{"compound": "diamond cubic Si", "space_group": "Fd-3m", "system": "Bi on Si's site next to Bi on Si's site, charge 0", "method": "r²SCAN", "remark": "such values missed their lab check; one k-point can split like atoms by about 0.3 eV; the frozen core may make Si's shifts 10 to 20% too large", "initial-state chemical shift of the Si 2p binding energy with respect to the defect-free host, averaged over 3 atoms located 4.8 Å from the center of the defect [eV]": 0.09, "initial-state chemical shift of the Si 2p binding energy with respect to the defect-free host, averaged over 3 atoms located 6.3 Å from the center of the defect [eV]": -0.13}
{"compound": "ZrSiO4", "space_group": "I41/amd", "system": "F on O's site next to N on O's site, charge 0", "method": "r²SCAN", "remark": "such values missed their lab check; the frozen core may make Si's shifts 10 to 20% too large", "Si 2p binding energy shift relative to defect-free bulk in the initial-state approximation (single atom 1.1 Å from the defect centre) [eV]": 0.08, "Si 2p binding energy shift relative to defect-free bulk in the initial-state approximation (single atom 4.7 Å from the defect centre) [eV]": 0.12}